Calculated properties

DFT-r2SCAN predicts that Zr₅H₄S₂ (I4/mmm, tetragonal) has a modulus of rigidity of 57 GPa and a Young's modulus (Y) of 148 GPa.